Compound	Symmetry	Functional	Result
monoclinic C12H10N2O5Pb	Cc	r²SCAN+rVV10	volume 10.6 Å³/atom
triclinic Sr2La2MgRu3O12	P1	DFT (r2SCAN)	bulk/shear modulus ratio 2.20; longitudinal sound velocity 6.44 km/s; transverse speed of sound 3.43 km/s; mean sound speed 3.83 km/s; Θ_D 494 K; minimum lattice thermal conductivity κ_min 1.4 W m-1 K-1